Simulation summary

Sr2Cu3AuAs4 (space group P-4m2) / r2SCAN / As 4p orbital occupancy per atom: 4.2 / arsenic 4p band centre (filled states only, Fermi level at zero): -3.39 eV
IrPd2Bi4 (space group No. 12) / r2SCAN / Ir 5d orbital occupancy per atom: 8.2 / iridium 5d band centre (filled states only, Fermi level at zero): -2.69 eV / Pd 4d orbital occupancy per atom: 9.3 / palladium 4d band centre (filled states only, Fermi level at zero): -3.26 eV / Bi 6s orbital occupancy per atom: 1.8 / bismuth 6s band centre (filled states only, Fermi level at zero): -11.15 eV